Relaxed structures from a DFT study of interstitial O near the interface of SiO2 on the polar faces of 4H-SiC

They can include metastable forms and reference structures, such as a clean host or a free molecule. Learned potentials proposed many of the starting structures, and made any amorphous part.

A periodic cell (C91H8O64Si120, charge -2), relaxed in r2SCAN:
283
Lattice="11.0972 0 0 -0.4268 11.089 0 -0.8096 0.6209 25.9901" pbc="T T T"
C 4.912 1.638 0.667
C 0.976 5.273 0.748
C 6.18 6.811 0.683
C 3.172 7.555 0.663
C 8.272 9.027 0.705
C 10.862 0.095 0.775
C 7.96 1.019 0.757
C 1.904 2.357 0.803
C 10.018 3.031 0.807
C 7.032 3.874 0.787
C 4.06 4.585 0.838
C 9.191 6.048 0.822
C 0.185 8.267 0.82
C 5.299 9.787 0.797
C 2.327 10.514 0.763
Si 2.791 5.787 1.221
Si 6.581 2.165 1.338
Si 3.636 2.92 1.32
Si 5.697 5.088 1.317
Si 7.848 7.297 1.337
Si 4.87 8.032 1.299
Si 1.923 8.763 1.334
Si 7.02 10.3 1.279
Si 4.032 11.024 1.349
Si 1.484 0.631 1.376
Si 0.618 3.555 1.393
Si 8.731 4.3 1.392
Si -0.212 6.56 1.436
Si 9.987 9.479 1.373
Si 9.636 1.342 1.503
C 6.591 2.131 3.243
C 2.722 5.827 3.207
C 7.877 7.301 3.238
C 4.88 8.038 3.218
C 1.902 8.777 3.247
C 7.028 10.29 3.206
C 1.47 0.638 3.273
C 9.601 1.366 3.344
C 3.609 2.843 3.255
C 0.62 3.585 3.284
C 8.736 4.336 3.276
C 5.758 5.097 3.254
C -0.227 6.551 3.302
C 9.997 9.501 3.266
C 4.032 11.01 3.25
Si 4.444 6.31 3.83
Si 6.583 8.543 3.829
Si 6.162 0.41 3.858
Si 3.182 1.144 3.884
Si 0.214 1.87 3.92
Si 8.293 2.614 3.887
Si 5.306 3.372 3.857
Si 2.342 4.102 3.85
Si 10.445 4.822 3.892
Si 7.439 5.578 3.87
Si 1.491 7.05 3.875
Si 9.577 7.783 3.883
Si 3.608 9.274 3.853
Si 0.62 10 3.876
Si 8.721 10.728 3.897
C 6.585 8.545 5.745
C 6.162 0.398 5.765
C 3.176 1.138 5.793
C 0.196 1.875 5.806
C 8.292 2.614 5.78
C 5.312 3.36 5.771
C 2.335 4.102 5.769
C 10.439 4.831 5.784
C 7.449 5.582 5.772
C 4.449 6.324 5.752
C 1.478 7.06 5.779
C 9.577 7.791 5.779
C 3.603 9.28 5.768
C 0.612 10.009 5.784
C 8.717 10.736 5.788
Si 1.474 0.644 6.409
Si 9.573 1.377 6.384
Si 6.58 2.119 6.381
Si 3.608 2.867 6.391
Si 0.633 3.608 6.386
Si 8.724 4.345 6.377
Si 5.728 5.094 6.364
Si 2.755 5.827 6.386
Si -0.227 6.563 6.376
Si 7.86 7.312 6.368
Si 4.879 8.046 6.37
Si 1.899 8.781 6.391
Si 10.003 9.513 6.397
Si 7.007 10.258 6.393
Si 4.03 10.999 6.395
C 1.467 0.653 8.306
C 9.566 1.375 8.266
C 6.574 2.111 8.273
C 3.606 2.867 8.299
C 0.631 3.612 8.271
C 8.721 4.342 8.264
C 5.72 5.098 8.258
C 2.75 5.829 8.293
C -0.228 6.569 8.26
C 7.852 7.321 8.254
C 4.879 8.052 8.277
C 1.896 8.787 8.29
C 10 9.521 8.293
C 7.005 10.265 8.298
C 4.028 11.002 8.301
Si 6.981 3.843 8.845
Si 9.149 6.101 8.835
Si 7.864 0.903 8.92
Si 4.876 1.634 8.942
Si 1.9 2.386 8.924
Si 10.025 3.091 8.853
Si 4.026 4.594 8.916
Si 1.04 5.334 8.908
Si 6.153 6.818 8.895
Si 3.179 7.558 8.914
Si 0.187 8.289 8.905
Si 8.286 9.033 8.91
Si 5.3 9.769 8.928
Si 2.323 10.51 8.921
Si -0.676 11.252 8.913
C 10.03 3.083 10.716
C 6.968 3.837 10.703
C 9.144 6.109 10.688
C 7.864 0.912 10.838
C 1.894 2.397 10.832
C 4.027 4.597 10.826
C 1.034 5.335 10.817
C 6.15 6.821 10.801
C 3.179 7.568 10.82
C 0.179 8.287 10.803
C 8.281 9.035 10.812
C 5.297 9.774 10.84
C 2.315 10.515 10.815
C -0.683 11.263 10.811
C 4.871 1.634 10.877
Si 8.715 4.343 11.111
Si 1.459 0.665 11.414
Si 0.584 3.61 11.44
Si 5.755 5.082 11.399
Si 2.752 5.843 11.426
Si -0.274 6.552 11.4
Si 7.866 7.29 11.4
Si 1.882 8.793 11.427
Si 9.998 9.533 11.408
Si 9.572 1.415 11.46
Si 6.591 2.153 11.463
Si 3.591 2.884 11.489
Si 4.883 8.053 11.47
Si 7.005 10.27 11.45
Si 4.007 10.986 11.493
C 8.717 4.33 12.837
C 1.459 0.667 13.27
C 5.797 5.075 13.288
C 2.772 5.862 13.311
C -0.306 6.526 13.308
C 7.881 7.263 13.301
C 1.857 8.792 13.308
C 9.996 9.55 13.281
C 7 10.273 13.341
C 9.567 1.446 13.438
C 6.6 2.171 13.408
C 3.571 2.902 13.446
C 0.545 3.616 13.374
C 4.893 8.05 13.42
C 4 10.97 13.426
Si 7.621 5.429 13.816
Si 8.343 2.87 13.899
Si 2.242 4.186 13.941
Si 10.182 4.781 13.852
Si 4.525 6.293 13.921
Si 1.407 7.058 13.881
Si 9.576 7.809 13.866
Si 0.594 10.044 13.902
Si 8.71 10.775 13.941
Si 6.15 0.42 13.983
Si 3.137 1.136 13.981
Si 0.212 1.875 13.992
Si 5.322 3.409 13.977
Si 6.636 8.52 13.969
Si 3.528 9.206 14.06
C 8.711 4.397 15.161
H 1.263 7.121 15.328
O 2.026 4.521 15.519
O 9.504 7.943 15.501
O 6.049 0.422 15.602
O 2.925 1.009 15.615
O 0.427 1.698 15.633
O 5.445 3.634 15.616
O 4.714 6.167 15.562
O 6.945 8.557 15.606
O 0.627 10.226 15.551
O 8.7 10.513 15.572
O 3.281 8.919 15.683
Si 8.442 9.007 16.136
Si 1.468 0.574 16.232
H 8.704 4.431 16.247
Si 5.095 4.921 16.54
Si 2.297 5.129 16.976
O 2.321 6.743 17.124
Si 2.97 8.244 17.146
Si 6.168 0.759 17.163
O 7.451 1.722 17.351
O 3.765 4.599 17.409
O 4.851 1.556 17.686
O 6.178 5.293 17.674
O 8.662 8.974 17.707
O 1.568 0.439 17.846
O 1.23 4.345 17.896
O 4.399 8.194 17.889
O 5.925 10.422 17.921
O 9.934 1.464 18.037
O 1.96 9.115 18.07
Si 8.546 2.166 18.447
O 8.692 3.794 18.48
H -0.394 1.72 18.557
O 8.851 6.51 18.698
Si 5.453 9.087 18.718
Si 8.281 8.012 18.944
Si 1.391 10.342 18.97
Si 4.443 2.265 19.092
O 6.669 8.075 19.05
O 2.866 2.617 19.17
Si 1.67 3.69 19.313
Si 5.803 5.076 19.282
O 5.332 3.546 19.435
Si 8.648 5.087 19.466
O -0.034 10.073 19.674
H 4.8 6.015 19.765
O 8.018 1.615 19.877
O 0.388 2.942 19.984
O 7.177 5.2 20.133
O 4.793 9.586 20.096
O 4.859 1.196 20.209
O 2.057 4.985 20.18
O 2.436 10.675 20.185
O 8.916 8.649 20.261
O 9.786 4.889 20.587
Si 3.984 10.833 20.73
Si 9.973 9.727 20.834
Si -0.486 3.633 21.209
Si 8.609 1.269 21.344
O 9.14 11.045 21.284
O 9.578 2.524 21.739
Si 1.757 5.373 21.729
O 1.089 6.842 21.797
O -0.398 9.009 22.063
O 0.619 4.261 22.227
O 7.313 1.095 22.299
O 4.455 10.892 22.273
O 3.217 5.273 22.372
Si 0.104 7.662 22.813
O 9.922 6.69 23.148
Si 5.994 0.622 23.164
O 5.223 1.854 23.863
Si 3.656 5.429 23.955
O 8.834 4.422 24.106
O 5.182 6.041 24.105
O 0.844 8.096 24.144
O 9.813 2.039 24.333
O 3.678 3.863 24.349
O 6.74 8.308 24.271
O 4.103 8.392 24.33
O 8.68 10.44 24.325
O 6.118 10.751 24.329
O 0.023 11.209 24.345
O 2.682 1.442 24.354
O 2.567 6.496 24.449
O 2.358 9.905 24.377
Si 9.582 5.847 24.482
Si 2.45 8.211 24.729
Si 3.963 2.348 24.777
Si 5.375 7.527 24.785
Si 7.287 9.744 24.838
Si 1.554 11.162 24.891
Si 9.672 11.626 24.901
Si 8.821 3.1 25.073
O 7.487 2.097 25.346
O -0.115 5.631 25.303
O 8.531 6.728 25.355
H 1.06 3.007 25.695
H 6.219 4.517 25.68
H -0.618 8.833 25.715
H 4.431 10.396 25.695

A periodic cell (C91H8O64Si120), relaxed in r2SCAN:
283
Lattice="11.0972 0 0 -0.4268 11.089 0 -0.8096 0.6209 25.9901" pbc="T T T"
C 6.142 6.806 0.63
C 3.155 7.59 0.622
C 7.95 1.021 0.738
C 4.916 1.596 0.705
C 0.933 5.272 0.729
C 8.25 9.016 0.682
C 10.839 0.087 0.761
C 1.873 2.351 0.783
C 10.006 3.024 0.791
C 7.023 3.855 0.77
C 9.168 6.046 0.772
C 0.164 8.268 0.795
C 5.289 9.778 0.784
C 2.308 10.536 0.761
C 4.013 4.585 1.015
Si 2.681 5.866 1.2
Si 3.598 2.793 1.332
Si 5.778 5.109 1.307
Si 7.838 7.297 1.307
Si 4.866 8.039 1.305
Si 1.878 8.795 1.332
Si 7.015 10.299 1.27
Si 1.442 0.624 1.384
Si 6.584 2.146 1.362
Si 0.591 3.549 1.393
Si 8.734 4.295 1.371
Si -0.254 6.569 1.425
Si 9.962 9.476 1.364
Si 4.021 10.995 1.377
Si 9.622 1.339 1.494
C 6.584 2.125 3.246
C 3.599 2.85 3.244
C 5.718 5.082 3.226
C 2.731 5.811 3.175
C 7.857 7.293 3.205
C 4.868 8.033 3.2
C 1.889 8.777 3.227
C 7.018 10.287 3.19
C 1.452 0.636 3.266
C 9.589 1.362 3.33
C 0.605 3.581 3.271
C 8.725 4.333 3.25
C -0.244 6.547 3.281
C 9.981 9.495 3.25
C 4.021 10.997 3.254
Si 4.439 6.319 3.837
Si 6.578 8.544 3.827
Si 6.158 0.399 3.869
Si 3.163 1.118 3.89
Si 0.195 1.865 3.927
Si 8.29 2.608 3.892
Si 5.304 3.35 3.869
Si 2.315 4.089 3.856
Si 10.431 4.819 3.891
Si 7.445 5.575 3.855
Si 1.462 7.06 3.861
Si 9.56 7.782 3.878
Si 3.594 9.269 3.864
Si 0.598 9.996 3.88
Si 8.711 10.725 3.898
C 7.431 5.574 5.744
C 4.442 6.319 5.735
C 6.577 8.541 5.729
C 6.158 0.393 5.759
C 3.17 1.139 5.78
C 0.188 1.871 5.799
C 8.286 2.609 5.771
C 5.303 3.356 5.76
C 2.328 4.1 5.754
C 10.429 4.826 5.768
C 1.476 7.049 5.752
C 9.567 7.784 5.762
C 3.596 9.273 5.759
C 0.606 10.003 5.773
C 8.711 10.731 5.778
Si 1.463 0.64 6.416
Si 9.566 1.37 6.393
Si 6.578 2.111 6.389
Si 3.6 2.864 6.401
Si 0.621 3.603 6.392
Si 8.716 4.337 6.378
Si 5.721 5.089 6.37
Si 2.748 5.822 6.392
Si -0.237 6.556 6.375
Si 7.851 7.309 6.367
Si 4.875 8.045 6.378
Si 1.894 8.777 6.395
Si 9.995 9.508 6.403
Si 7.004 10.253 6.401
Si 4.028 10.995 6.402
C 8.717 4.34 8.25
C 5.717 5.094 8.248
C -0.227 6.566 8.246
C 7.849 7.314 8.24
C 1.466 0.649 8.298
C 9.564 1.371 8.261
C 6.572 2.107 8.266
C 3.603 2.864 8.291
C 0.63 3.609 8.262
C 2.748 5.826 8.282
C 4.877 8.046 8.268
C 1.894 8.78 8.28
C 9.998 9.516 8.284
C 7.003 10.26 8.29
C 4.025 10.999 8.292
Si 6.981 3.84 8.848
Si 9.149 6.097 8.835
Si 7.863 0.898 8.928
Si 4.874 1.63 8.95
Si 1.897 2.382 8.931
Si 10.024 3.087 8.857
Si 4.024 4.59 8.923
Si 1.038 5.331 8.914
Si 6.153 6.815 8.9
Si 3.178 7.554 8.921
Si 0.186 8.285 8.91
Si 8.285 9.029 8.915
Si 5.299 9.766 8.934
Si 2.321 10.505 8.927
Si -0.678 11.247 8.919
C 10.035 3.081 10.711
C 6.973 3.834 10.696
C 9.149 6.106 10.681
C 7.867 0.908 10.834
C 1.897 2.395 10.828
C 4.03 4.594 10.821
C 1.039 5.332 10.813
C 6.154 6.817 10.793
C 3.183 7.563 10.817
C 0.183 8.284 10.797
C 8.285 9.032 10.806
C 5.3 9.771 10.835
C 2.319 10.511 10.81
C -0.679 11.26 10.805
C 4.873 1.632 10.872
Si 8.72 4.341 11.115
Si 1.463 0.661 11.419
Si 5.76 5.08 11.404
Si 2.757 5.839 11.44
Si -0.269 6.549 11.407
Si 7.87 7.286 11.405
Si 1.886 8.79 11.434
Si 10.003 9.53 11.413
Si 9.576 1.412 11.468
Si 6.596 2.151 11.469
Si 3.595 2.882 11.501
Si 0.589 3.609 11.451
Si 4.889 8.05 11.478
Si 7.01 10.267 11.459
Si 4.013 10.983 11.5
C 8.726 4.328 12.838
C 1.468 0.666 13.266
C 5.805 5.072 13.282
C 2.78 5.858 13.321
C -0.296 6.524 13.306
C 7.89 7.261 13.298
C 1.865 8.789 13.308
C 10.005 9.548 13.279
C 7.009 10.271 13.343
C 9.576 1.443 13.436
C 6.609 2.17 13.4
C 3.579 2.902 13.448
C 0.555 3.616 13.379
C 4.905 8.047 13.416
C 4.011 10.969 13.424
Si 7.628 5.427 13.818
Si 8.351 2.868 13.902
Si 10.19 4.779 13.858
Si 4.54 6.291 13.929
Si 1.416 7.057 13.894
Si 9.585 7.806 13.867
Si 0.604 10.043 13.908
Si 8.72 10.77 13.95
Si 6.161 0.422 13.992
Si 3.148 1.135 13.983
Si 0.222 1.873 13.998
Si 5.334 3.407 13.982
Si 2.25 4.185 13.971
Si 6.648 8.517 13.98
Si 3.541 9.203 14.063
C 8.718 4.394 15.162
H 1.266 7.118 15.34
O 2.038 4.51 15.55
O 9.52 7.937 15.498
O 6.071 0.448 15.608
O 2.94 1.01 15.612
O 0.442 1.698 15.631
O 5.477 3.634 15.613
O 4.756 6.167 15.56
O 6.967 8.553 15.611
O 0.64 10.229 15.551
O 8.716 10.506 15.576
O 3.306 8.916 15.678
Si 8.465 8.999 16.15
Si 1.485 0.577 16.237
H 8.71 4.428 16.248
Si 5.142 4.924 16.548
Si 2.338 5.12 17.013
O 2.37 6.74 17.115
Si 3.017 8.236 17.148
Si 6.208 0.761 17.178
O 7.485 1.732 17.37
O 3.817 4.596 17.413
O 4.879 1.517 17.73
O 6.239 5.299 17.667
O 8.715 8.955 17.717
O 1.603 0.444 17.846
O 4.459 8.191 17.868
O 6.003 10.408 17.898
O 9.987 1.481 18.026
O 1.301 4.367 17.98
O 2.012 9.118 18.067
H -0.341 1.764 18.537
Si 8.597 2.163 18.459
O 8.743 3.787 18.535
O 8.93 6.501 18.746
Si 5.52 9.076 18.694
Si 8.345 7.999 18.965
Si 1.437 10.344 18.959
Si 4.495 2.276 19.123
O 6.73 8.069 19.061
O 2.931 2.655 19.232
Si 5.869 5.072 19.279
O 5.442 3.526 19.41
Si 1.726 3.726 19.417
Si 8.715 5.081 19.521
H 4.845 5.995 19.746
O 0.018 10.075 19.677
O 8.091 1.562 19.884
O 0.439 2.918 20.035
O 4.85 9.591 20.064
O 7.228 5.217 20.155
O 2.483 10.677 20.176
O 4.91 1.214 20.263
O 2 4.981 20.346
O 8.979 8.645 20.287
O 9.833 4.876 20.666
Si 4.032 10.826 20.694
Si 10.047 9.718 20.843
Si 8.684 1.251 21.349
Si -0.405 3.624 21.265
O 9.216 11.021 21.352
O 9.624 2.511 21.773
O 1.237 6.791 21.8
Si 1.926 5.28 22.006
O 3.593 4.783 22.087
O -0.273 8.995 22.062
O 7.367 1.065 22.312
O 4.496 10.825 22.257
O 0.663 4.192 22.359
Si 0.239 7.618 22.738
Si 6.025 0.586 23.108
O 10.019 6.723 23.153
Si 3.832 5.16 23.637
O 5.206 1.78 23.842
O 2.347 5.742 23.819
O 5.187 6.023 24.019
O 8.825 4.447 24.108
O 1.016 8.04 24.106
O 6.636 8.317 24.244
O 9.786 2.033 24.336
O 3.911 8.166 24.252
O 8.673 10.407 24.324
O 6.106 10.754 24.34
O 0.01 11.225 24.34
O 2.627 1.604 24.394
Si 9.593 5.87 24.44
O 2.428 10.112 24.373
O 3.995 3.895 24.634
Si 5.309 7.483 24.718
Si 2.409 8.524 24.745
Si 4.034 2.307 24.811
Si 7.261 9.731 24.814
Si 1.516 11.314 24.901
Si 9.638 11.618 24.88
Si 8.802 3.111 25.047
O 7.45 2.126 25.337
O -0.129 5.649 25.311
O 8.534 6.765 25.313
H 1.031 3.003 25.675
H 6.208 4.482 25.665
H -0.657 8.838 25.69
H 4.437 10.424 25.683

A periodic cell (C91H8O64Si120, charge +1, net moment 1 μB), relaxed in r2SCAN:
283
Lattice="11.0972 0 0 -0.4268 11.089 0 -0.8096 0.6209 25.9901" pbc="T T T"
C 4.905 1.658 0.631
C 3.15 7.606 0.631
C 7.945 1.044 0.723
C 3.993 4.662 0.739
C 6.154 6.84 0.66
C 8.267 9.027 0.697
C 2.307 10.558 0.75
C 10.838 0.11 0.759
C 1.865 2.379 0.765
C 9.998 3.049 0.785
C 7.01 3.895 0.77
C 0.951 5.298 0.751
C 9.177 6.061 0.798
C 0.173 8.286 0.798
C 5.288 9.812 0.768
Si 6.572 2.181 1.335
Si 3.59 2.88 1.288
Si 5.735 5.14 1.33
Si 2.696 5.892 1.306
Si 7.84 7.322 1.337
Si 4.864 8.074 1.308
Si 1.887 8.82 1.337
Si 7.016 10.322 1.258
Si 4.019 11.047 1.345
Si 1.444 0.656 1.374
Si 0.585 3.575 1.393
Si 8.72 4.316 1.383
Si -0.244 6.595 1.448
Si 9.969 9.501 1.374
Si 9.616 1.362 1.491
C 6.576 2.151 3.227
C 3.597 2.893 3.197
C 5.713 5.114 3.218
C 2.71 5.861 3.207
C 7.858 7.315 3.223
C 4.864 8.065 3.202
C 1.887 8.806 3.231
C 7.018 10.31 3.182
C 4.019 11.038 3.23
C 1.453 0.667 3.257
C 9.585 1.386 3.326
C 0.6 3.608 3.27
C 8.717 4.356 3.257
C -0.243 6.574 3.296
C 9.985 9.52 3.256
Si 4.431 6.348 3.845
Si 6.573 8.571 3.828
Si 6.154 0.428 3.855
Si 3.166 1.171 3.868
Si 0.192 1.892 3.922
Si 8.28 2.631 3.886
Si 5.293 3.384 3.853
Si 2.314 4.125 3.851
Si 10.424 4.843 3.896
Si 7.423 5.595 3.863
Si 1.464 7.09 3.889
Si 9.558 7.808 3.89
Si 3.591 9.307 3.857
Si 0.602 10.029 3.88
Si 8.707 10.75 3.894
C 6.154 0.414 5.749
C 5.298 3.377 5.75
C 4.439 6.343 5.741
C 6.573 8.562 5.73
C 3.167 1.165 5.766
C 0.184 1.893 5.796
C 8.28 2.629 5.767
C 2.325 4.121 5.752
C 10.425 4.848 5.773
C 7.428 5.595 5.75
C 1.468 7.079 5.77
C 9.564 7.806 5.77
C 3.592 9.3 5.755
C 0.604 10.028 5.774
C 8.707 10.752 5.775
Si 1.465 0.664 6.409
Si 9.562 1.391 6.388
Si 6.571 2.132 6.381
Si 3.598 2.885 6.395
Si 0.62 3.624 6.39
Si 8.711 4.357 6.377
Si 5.716 5.107 6.369
Si 2.744 5.843 6.393
Si -0.239 6.577 6.382
Si 7.847 7.325 6.368
Si 4.87 8.066 6.376
Si 1.891 8.801 6.398
Si 9.994 9.53 6.401
Si 6.999 10.274 6.395
Si 4.023 11.02 6.393
C 5.712 5.109 8.248
C 7.844 7.331 8.242
C 1.463 0.667 8.295
C 9.56 1.387 8.259
C 6.566 2.122 8.262
C 3.599 2.881 8.289
C 0.626 3.625 8.264
C 8.713 4.354 8.252
C 2.743 5.841 8.285
C -0.233 6.58 8.253
C 4.872 8.063 8.268
C 1.891 8.799 8.284
C 9.995 9.533 8.284
C 6.998 10.276 8.287
C 4.021 11.017 8.288
Si 6.976 3.852 8.846
Si 9.145 6.11 8.836
Si 7.859 0.912 8.924
Si 4.87 1.645 8.946
Si 1.895 2.396 8.93
Si 10.021 3.101 8.858
Si 4.02 4.603 8.923
Si 1.036 5.344 8.916
Si 6.149 6.827 8.898
Si 3.175 7.567 8.921
Si 0.183 8.299 8.91
Si 8.282 9.042 8.911
Si 5.295 9.78 8.93
Si 2.319 10.521 8.924
Si -0.679 11.262 8.917
C 10.032 3.088 10.715
C 6.967 3.842 10.695
C 9.144 6.115 10.682
C 7.863 0.917 10.832
C 1.892 2.404 10.829
C 4.024 4.603 10.824
C 1.035 5.34 10.817
C 6.149 6.825 10.792
C 3.179 7.57 10.82
C 0.178 8.293 10.797
C 8.28 9.04 10.803
C 5.295 9.78 10.832
C 2.314 10.521 10.808
C -0.684 11.27 10.805
C 4.867 1.642 10.87
Si 8.71 4.353 11.114
Si 1.456 0.672 11.421
Si 5.753 5.089 11.404
Si 2.75 5.847 11.447
Si -0.275 6.558 11.408
Si 7.864 7.296 11.404
Si 1.88 8.799 11.432
Si 9.995 9.54 11.412
Si 9.569 1.421 11.471
Si 6.589 2.159 11.467
Si 3.587 2.892 11.503
Si 0.583 3.618 11.456
Si 4.884 8.059 11.477
Si 7.005 10.275 11.454
Si 4.005 10.994 11.495
C 8.726 4.325 12.837
C 1.464 0.668 13.269
C 5.803 5.07 13.283
C 2.774 5.858 13.334
C -0.3 6.526 13.306
C 7.888 7.26 13.296
C 1.862 8.791 13.305
C 10.001 9.55 13.278
C 7.009 10.268 13.336
C 9.571 1.443 13.44
C 6.605 2.167 13.399
C 0.55 3.618 13.386
C 4.905 8.047 13.416
C 4.005 10.97 13.415
C 3.572 2.905 13.452
Si 7.623 5.429 13.819
Si 8.344 2.87 13.905
Si 10.184 4.783 13.861
Si 4.535 6.291 13.931
Si 1.409 7.063 13.897
Si 9.582 7.808 13.867
Si 0.598 10.043 13.905
Si 6.157 0.415 13.976
Si 3.143 1.135 13.986
Si 0.216 1.873 14.005
Si 5.328 3.404 13.979
Si 2.24 4.185 13.984
Si 6.647 8.518 13.98
Si 8.715 10.771 13.953
Si 3.539 9.206 14.053
C 8.708 4.4 15.162
H 1.256 7.13 15.343
O 9.522 7.935 15.497
O 0.634 10.219 15.548
O 6.063 0.398 15.589
O 2.936 1.004 15.616
O 0.438 1.691 15.639
O 5.468 3.616 15.612
O 2.01 4.493 15.572
O 4.749 6.154 15.563
O 6.97 8.545 15.611
O 8.711 10.502 15.58
O 3.308 8.913 15.667
Si 1.48 0.563 16.235
H 8.698 4.435 16.247
Si 8.467 8.994 16.152
Si 5.134 4.904 16.54
Si 2.339 5.118 17.02
Si 6.252 0.695 17.15
O 2.37 6.732 17.113
Si 3.041 8.22 17.128
O 7.527 1.676 17.305
O 3.812 4.58 17.417
O 4.937 1.446 17.733
O 6.231 5.256 17.667
O 8.726 8.937 17.721
O 4.497 8.137 17.817
O 1.163 11.499 17.845
O 6.065 10.348 17.869
O 9.999 1.396 18.045
O 1.326 4.404 18.055
O 2.054 9.098 18.064
Si 8.608 2.107 18.419
H -0.321 1.657 18.549
O 8.757 3.732 18.466
O 8.923 6.447 18.682
Si 5.549 9.023 18.654
Si 8.367 7.951 18.947
Si 1.445 10.309 18.948
Si 4.522 2.192 19.111
O 2.937 2.519 19.136
O 6.753 8.024 19.065
Si 5.861 5.024 19.27
O 5.389 3.493 19.43
Si 1.79 3.612 19.392
Si 8.702 5.028 19.444
O 0.031 10.012 19.665
O 8.048 1.542 19.84
H 4.862 5.96 19.773
O 0.478 2.891 20.041
O 4.833 9.543 19.993
O 7.236 5.144 20.12
O 2.475 10.641 20.177
O 4.907 1.16 20.285
O 9.039 8.536 20.284
O 2.321 4.751 20.415
O 9.822 4.817 20.589
Si 4.03 10.755 20.675
Si 10.05 9.674 20.822
Si -0.472 3.557 21.213
Si 8.639 1.181 21.296
O 9.18 10.966 21.267
O 0.966 6.75 21.56
O 9.593 2.438 21.728
Si 1.694 5.321 21.782
O -0.276 9.04 22.106
O 4.51 10.681 22.225
O 7.347 0.964 22.265
O 0.575 4.217 22.293
Si 0.199 7.619 22.692
O 2.935 5.583 22.766
Si 5.612 11.519 23.084
O 9.998 6.757 23.183
O 5.218 1.535 23.893
O 1.229 7.795 23.938
Si 3.84 5.231 24.026
O 4.136 3.684 24.081
O 8.861 4.46 24.1
O 5.274 6.001 24.099
O 9.775 2.039 24.322
O 3.965 8.148 24.259
O 6.727 8.246 24.271
O 2.352 10.048 24.347
O 8.71 10.387 24.329
O 6.151 10.63 24.309
O -0.002 11.232 24.329
O 2.619 1.559 24.355
Si 9.609 5.88 24.469
Si 4.052 2.229 24.727
Si 2.451 8.479 24.75
Si 5.369 7.489 24.767
Si 7.325 9.676 24.831
Si 1.501 11.289 24.892
Si 9.636 11.629 24.883
Si 8.8 3.122 25.044
O 7.446 2.141 25.321
O 2.92 5.583 25.323
O -0.087 5.709 25.315
O 8.561 6.764 25.352
H 0.997 3.02 25.659
H 6.222 4.52 25.664
H -0.662 8.854 25.692
H 4.45 10.445 25.665
